Calculated properties

TaMoFe (P4/nmm, No. 129); r2SCAN; quadrupole coupling size (Mo): 0.317 MHz; highest NQR line (Mo): 0.095 MHz; field gradient Vzz (Fe): -2.26 ×10²¹ V/m²; field gradient's asymmetry (Fe): 0.00
RbBaFe2Br8 (P-1, No. 2); r2SCAN+U+rVV10; quadrupole coupling size (Ba): 32.5 MHz; highest NQR line (Ba): 17.2 MHz; field gradient Vzz (Fe): 9.80 ×10²¹ V/m²; field gradient's asymmetry (Fe): 0.29
Y2MnNiGe4 (Amm2, No. 38); r2SCAN; quadrupole coupling size (Ni): 4.40 MHz; highest NQR line (Ni): 2.24 MHz
Cs2MnZr3O8 (R3m, No. 160); r2SCAN+U; quadrupole coupling size (Zr): 51.0 MHz; highest NQR line (Zr): 15.3 MHz